DFT results

Within HSE06, rhombohedral LaNi6Cr7O18 [R-3, #148] is found to have a largest atomic moment of 2.49 μB, a magnetisation of 0.00 T and a lead of parallel spins over the best other order of -36 meV per magnetic atom.
Within r2SCAN+rVV10, orthorhombic Mn2VTe5 [Pbca, #61] (remark: the magnetic order is undecided) is found to have a largest atomic moment of 4.39 μB, a magnetisation of 0.00 T and a lead of parallel spins over the best other order of -75 meV per magnetic atom.
monoclinic La2NiO5 [P2_1/m, #11] was studied in r2SCAN+U, where its largest atomic moment equals 1.16 μB, its magnetisation equals 0.00 T and its lead of parallel spins over the best other order equals -10 meV per magnetic atom.
Within r²SCAN, triclinic CrIr2MoO10 [P1, #1] is found to have a largest atomic moment of 1.57 μB, a magnetisation of 0.00 T, a size of the spin polarisation at Fermi level of 0.00 % and a lead of parallel spins over the best other order of -6 meV per magnetic atom.
triclinic Mo19O48 [P1, #1] was studied in r2SCAN+U (remark: the magnetic order is undecided), where its largest atomic moment equals 1.62 μB, its magnetisation equals 0.02 T and its lead of parallel spins over the best other order equals -12.5 meV per magnetic atom.
NbMoO2 [Pm] was studied in r²SCAN (remark: the magnetic order is undecided), where its largest atomic moment equals 0.49 μB, its magnetisation equals 0.16 T, its size of the spin polarisation at Fermi level equals 21 % and its lead of parallel spins over the best other order equals 7 meV per magnetic atom.
triclinic Cu2O(O2)(SeO3) [P-1, #2] was studied in r2SCAN+rVV10, where its largest atomic moment equals 0.64 μB and its magnetisation equals 0.00 T.
Within r²SCAN, tetragonal MnGa2Si3 [P-4m2, #115] (remark: the magnetic order is undecided) is found to have a largest atomic moment of 3.29 μB, a magnetisation of 0.07 T, a size of the spin polarisation at Fermi level of 1 % and a lead of parallel spins over the best other order of -20 meV per magnetic atom.